{"formula": "Co2Ir", "sg": "I4/mcm", "xc": "PBEsol", "spin polarisation in the vicinity of the Fermi level [%]": -36.52, "highest spin moment of any atom [Bohr magnetons]": 1.605}
{"formula": "AuCl3Cu2", "sg": "P-3m1", "xc": "PBEsol", "atomic volume [Å³/atom]": 17.1}
{"formula": "ordered Hf0.2Zr0.8O2", "sg": "I4/mmm", "case": "-2.25% biaxial strain in the (001) plane", "xc": "SevenNet-l3i5+D3(BJ) (machine-learned potential)", "atomic volume [Å³/atom]": 10.8}
{"formula": "Ba2YTaO6 (barium yttrium tantalate)", "sg": "P4/mmm", "xc": "PBEsol", "mass per unit volume [g/cm^3]": 7.122, "average nearest-neighbor distance ⟨d_NN⟩ [Å]": 2.206, "cell parameter a [Å]": 5.955, "lattice constant c [Å]": 4.212, "mean distance between the tantalum site and the 6 closest atoms [Å]": 2.006}